Calculated properties

[r2SCAN0] H3LiO6Se2 (Pc), neutral O vacancy (site 3 of 6), supercell size: 48 atoms: computed widest gap near the Fermi level = 5.593 eV, computed gap between filled and empty levels = 5.593 eV; vs experiment: undoped H3LiO6Se2 (Pc): optical gap 4.9 eV (single crystal, 298 K, approximate value, optical absorption edge)
[GGA-PBEsol] La3NZn, thin (11-20)-oriented layer, ≈11-Å-thick layer, indices in the ordered crystal's lattice basis: lattice constant a = 7.051 Å, lattice constant b = 9.962 Å, mean distance to the nearest neighbour = 2.563 Å, height between the outermost atoms = 9.444 Å
[GGA-PBEsol] Co3Ta (I4/mmm), Mo dopant on a Ta site, 20% Mo substitution: density of states within about 0.4 eV of the Fermi level = 1.197 states/eV per atom, spin polarisation near the Fermi level = -23.74 %, net spin moment of the cell = 9.343 μB, largest spin moment on one atom = 0.902 μB
[r²SCAN] PbSnTe2 (R-3m), (11-20) face, 11.2-Å-thick slab: ionization energy = 4.46 eV
[DFT-LDA] Li2HgSiSe4 (I-42m), neutral Se vacancy, 32-atom cell, from the pure elements (remark: doubtful: it includes the strain energy of another functional's geometry): defect formation energy = 2.48 eV
[r2SCANh] Cl4H2O2Rb2Se (Cmc21), S dopant on an O site (3-fold site), 1/8 substitution: computed widest gap near the Fermi level = 3.339 eV, computed gap between filled and empty levels = 3.339 eV
[r2SCAN+rVV10] Al5Ni4Ti (P4/mmm), Zn dopant on a Ni site (site 2 of 2), 1/16 substitution: density of states within about 0.4 eV of the Fermi level = 0.453 states/eV per atom
[HSE] stannite Cu2GeTe4Zn (remark: doubtful): computed widest gap near the Fermi level = 0.457 eV, computed gap between filled and empty levels = 0.457 eV
[HSE] Zr2Sn2S3Se5 (P3m1), As substituting for Se (site 2 of 5), 1 in 20 (remark: doubtful: a missing or small moment may come from starting with too little spin, or none): computed widest gap near the Fermi level = 0.569 eV, computed gap between filled and empty levels = 0.000 eV, net spin moment of the cell = 0.000 μB, largest spin moment on one atom = 0.000 μB
[BLYP] Y3IrNi2Al3 (P-62m), (10-10) surface, 12.1 Å film: work function = 2.15 eV
[DFT-LDA] TiRh2Al8 (Immm), neutral Rh vacancy, 33-atom cell, from the pure elements (remark: doubtful: it includes the strain energy of another functional's geometry): defect formation energy = 3.61 eV
[PET-OMAD-S (machine-learned potential)] C3GeSi (Cm), neutral antisite Ge on the Si sublattice, 50-atom supercell, referenced to the pure elements: defect formation energy = 1.42 eV
[r2SCAN+rVV10] AlBaHSn (P3m1), (11-20) face, 4.6-Å-thick slab: electron affinity = 3.17 eV
[TM] AlNi2 (Pnma) (remark: doubtful: it includes the strain energy of another functional's geometry): energy of formation = -0.50 eV/atom
[r²SCAN] TiMo4S8Se2, sheet (remark: doubtful): electron affinity = 5.68 eV
[EAM (force field)] CuMoTi6 (I4/mmm) (remark: doubtful: it relaxed to a cell whose proportions differ from the given one's by over 8%): elastic constant C44 = 77.89 GPa, Poisson's ratio (Hill average) = 0.341, longitudinal speed of sound in a polycrystal = 5.670 km/s, transverse speed of sound in a polycrystal = 2.785 km/s, elastic Debye temperature = 363.6 K
[GGA-PBEsol] Co5Ir (P-62m), (10-10) face, 11.3-Å-thick slab: surface energy = 2.87 J/m2
[r²SCAN] CrNiP2Sr (I-4m2), Ti dopant on a Cr site, 1/5 substitution: substitution energy = -2.84 eV
[GGA-PBEsol] As2CrSc (R-3m), (11-20) face, 7.5-Å-thick slab: net moment = 0.74 μB/atom
[r2SCAN+rVV10] Na3Ca3AlP4 (P63mc), Se substituting for P (4-fold site), 1 in 16: substitution energy = -0.24 eV
[r²SCAN] AlCuHg2S4 (I-4), Au dopant on a Hg site (site 2 of 2), 1/10 substitution: lattice constant a = 5.648 Å, lattice constant c = 10.87 Å, mean distance from the doped site to its 4 nearest neighbours = 2.503 Å, change in volume per atom = -0.656 %
[HSE] MgRu5Y6 (Immm), (001) face, 21.6-Å-thick slab: computed band gap = 0.00 eV
[HSE12s] CoTa5 (C2/m), (100) face, 9.6-Å-thick slab: net moment = 0.41 μB/atom
[optB88-vdW] HfTiSe3Te (Pm), neutral Se vacancy (site 2 of 3), 24-atom cell: density of states within about 0.4 eV of the Fermi level = 0.523 states/eV per atom
[HISS] MoTa5 (P4/mmm), (110) face, 4.6-Å-thick slab (remark: doubtful: it includes the strain energy of another functional's geometry): surface energy = 2.91 J/m2
[WC] NaLi5Te2F2 (I4/mmm): energy of formation = -1.84 eV/atom
[GGA-PBEsol] Nb2Rh (I4/mcm), (101) face, 6.0-Å-thick slab: computed band gap = 0.00 eV
[GGA-PBEsol] In3Pt2 (P-3m1): volume = 19.8 Å³/atom
[HSE] Al3As3Ga2Sb2 (Imm2), (100) face, 8.3-Å-thick slab: mean distance to the nearest neighbour = 2.503 Å, distance between the film's outermost nuclei = 7.068 Å, shortest distance between two atoms = 2.423 Å
[GGA-PBEsol] Al4As3Ga2P3 (Pm), neutral Al vacancy (site 1 of 4), supercell size: 24 atoms: computed widest gap near the Fermi level = 1.061 eV, computed gap between filled and empty levels = 0.000 eV
[r²SCAN] Sc2RuNi (P4/mmm), (110) surface, 6.7 Å film: density of states within about 0.2 eV of the Fermi level = 0.861 states/eV per atom
[rev-vdW-DF2] Ti3Nb2 (I4/mmm), (001) surface, 21.8 Å film (remark: doubtful: it includes the strain energy of another functional's geometry): surface energy = 1.85 J/m2